Calculated properties

Within r2SCAN, a neutral cobalt antisite on the tantalum site (Co_Ta) in Ti2Ta2Co (space group I4/mmm) (25-atom cell) (remark: doubtful: the average over energy may be far from the value at the Fermi level itself, and can even change the other way) is found to have a density of states within about 0.4 eV of the Fermi level of 0.906 states/eV per atom.
Within HSE06, a neutral vacant palladium site (Va_Pd) in SrPd4Ag (space group F-43m) (24-atom cell) is found to have a density of states within about 0.4 eV of the Fermi level of 0.491 states/eV per atom.
Within PBEsol, an antimony-for-silicon substitution (Sb_Si) in Co3Si (space group P6_3/mmc) (1 in 6) is found to have a density of states within about 0.4 eV of the Fermi level of 1.371 states/eV per atom.
PdNi5 (space group P-3m1) was studied in HISS (remark: doubtful: the cell isn't fully relaxed), where its density of states within about 0.4 eV of the Fermi level equals 0.376 states/eV per atom, its spin polarisation near the Fermi level equals -41.23 % and its largest spin moment on one atom equals 1.240 μB.
Bi substituting for Si in Zr2TaSi2 (space group P4/mbm) (12.5% Bi) was studied in BEEF-vdW (remark: doubtful: the average over energy may be far from the value at the Fermi level itself, and can even change the other way), where its density of states within about 0.4 eV of the Fermi level equals 0.448 states/eV per atom.
A calcium-for-strontium substitution (Ca_Sr) in SrRh2B2N (space group I4/mmm) (1 in 5) was studied in r2SCAN, where its density of states within about 0.4 eV of the Fermi level equals 0.254 states/eV per atom.
Within r²SCAN-L, LaAuAlGa5 (space group P4mm) is found to have a density of states within about 0.4 eV of the Fermi level of 0.289 states/eV per atom.
Within TASK, a neutral magnesium self-interstitial (Mg_i) in SrMg4In8 (space group C2/m) (26-atom cell) is found to have a density of states within about 0.4 eV of the Fermi level of 0.361 states/eV per atom.
Mn7RuN8 (space group Fmmm) (close pair) was studied in r2SCAN (remark: not the ground state), where its density of states within about 0.4 eV of the Fermi level equals 0.385 states/eV per atom, its spin polarisation near the Fermi level equals 63.87 %, its net spin moment of the cell equals 53.65 μB and its largest spin moment on one atom equals 3.530 μB.
Within PBEsol, a neutral vacant niobium site (Va_Nb) (site 4 of 4) in Nb7Mo (space group P4/mmm) (32-atom cell) is found to have a density of states within about 0.4 eV of the Fermi level of 1.249 states/eV per atom.
Ca3Cu4Ga4 (space group I-43m) was studied in PBEsol, where its density of states within about 0.4 eV of the Fermi level equals 0.450 states/eV per atom.
A neutral palladium self-interstitial (Pd_i) in Ba6PdAg5 (space group C2/m) (36-atom cell) was studied in r²SCAN+D3(BJ)-ATM, where its density of states within about 0.4 eV of the Fermi level equals 0.690 states/eV per atom.